Within r2SCAN meta-GGA, a neutral vacant nitrogen site (VN) in Zr2CdN (P63/mmc) (N-rich) is found to have an energy of formation of 4.6 eV.